Computed values

* gaseous WI2: ωB97M-V//PBE0-D3(BJ) spin multiplicity of the ground state 5